Computed values

r²SCAN+rVV10 and r²SCAN run on AgCuGa₂Te₂Se₂ (space group C2, monoclinic) (remark: signs depend on the cell's orientation) finished: piezoelectric polarisation per unit strain, e14 = 0.00 C m⁻², piezoelectric polarisation per unit strain, e16 = 0.06 C m⁻², piezoelectric polarisation per unit strain, e21 = -0.07 C m⁻², piezoelectric polarisation per unit strain, e22 = 0.00 C m⁻², piezoelectric polarisation per unit strain, e23 = 0.05 C m⁻², piezoelectric polarisation per unit strain, e25 = 0.01 C m⁻²